Computed values

crystal & case & theory & remark & result \\
\hline
amorphous Si3N4 with 4.3 NH2 and 4.3 NH per nm² & reaction [C5H7O2]* + HfCl4 → Cl* + [C5H7O2]HfCl3 at a full inhibitor layer of acetylacetone (enol) (bound by Hacac + NH2* → C5H7O2* + NH3; 3.4 per nm²), 1.16 nm² cell, gas at 10 Pa & transition-state theory on HSE06-D3(BJ)//r2SCAN+rVV10 & not checked against measurements; its edge-sharing tetrahedra may be unusually reactive; one patch of a glass that a learned potential made; the slab has a lower form; with estimated vibrations & log10 of the net rate per site in s⁻¹ at 150 °C, for this reaction in the absence of competing ones -26.9; log10 of the net rate per site in s⁻¹ at 250 °C, for this reaction in the absence of competing ones -19.8; log10 of the net rate per site in s⁻¹ at 350 °C, for this reaction in the absence of competing ones -16.8 \\
the gas-phase reaction B(NHtBu)3 → B(NHtBu)2 + NHtBu & - & PBE0-D3(BJ) & not checked against measurements & bond dissociation energy at 298 K (as an enthalpy) 452.4 kJ mol⁻¹; reaction entropy at 298 K and 1 bar 221 J/(mol K) \\
SiH3OH* → SiH3* + OH* on Mo(321) & - & rev-vdW-DF2 & not checked against measurements & reaction energy with each species adsorbed separately -1.21 eV \\
an antiparallel bilayer of SnSe2 on GaSe midway between AbbA BaC and AbbA CbA stacking & sites lettered from the bottom, anions in capitals, strained to a common lattice & optB86b-vdW & not checked against measurements; sensitive to the choice of valence shells & E_rel (reference stacking: AbbA BaC) 12.55 meV per unit cell; van der Waals gap (distance between facing atomic planes) 3.237 Å \\